Calculated properties

sapphire (aluminum oxide), Na_Al, q = -2, point group C3 by RPBE at r²SCAN's lattice => mean separation of the defect's sodium atom from 3 neighbouring oxygen atoms 2.021 angstrom